Calculated properties

Crystal; Symmetry; Method; Principal component of the electric field gradient at the sulfur site [×10²¹ V/m²]; Asymmetry parameter η of the S EFG tensor; Absolute value of the nuclear quadrupole coupling constant of sulfur [MHz]; Highest-frequency S NQR line [MHz]
Cs2MgSnS4; No. 82; r²SCAN+rVV10; 13.7; 0.05; 22.9; 11.5